Calculated properties

With HSE, we obtain for orthorhombic CaYC$_{4}$ [Cmmm] (ε_[001] = +2%, uniaxial) a softest optical mode frequency at q = 0 (negative if unstable) of 98.05 cm-1. Calculations on rhombohedral Ba$_{2}$LaTaO$_{6}$ [R-3] (ε_[1-100] = +2.4%, uniaxial) with HSE yield a c of 14.79 angstrom, a volumetric mass density of 7.078 g/cc, an average distance from each atom to its closest neighbor of 2.191 angstrom and an average lateral strain of -0.879 %. With GGA-PBEsol, we obtain for orthorhombic InAl$_{2}$As$_{3}$ [Imm2] (under biaxial strain of -1.2% in the (001) plane) a volume of 24.2 Å³ per atom. With GGA-PBEsol, we obtain for tetragonal BaSr$_{2}$SnO [P4/mmm] a volume of 28.2 Å³ per atom.